Calculated properties

| Formula | Symmetry | System | Functional | Surface energy per unit area [J/m²] |
|---|---|---|---|---|
| Al3IrO6 | R3 | (0001) surface | DFT (r2SCAN) | 1.70 |